- HgTl2PbBr4 (C2/m): DFT (PBEsol) Hill shear modulus 7.35 GPa, Young's modulus (Voigt–Reuss–Hill average) 19.53 GPa, Poisson's ratio (Voigt–Reuss–Hill average) 0.328, longitudinal wave speed cL in a polycrystal 1.982 km/s, polycrystalline transverse sound velocity 1.003 km/s, Debye temperature from elastic constants 105.2 K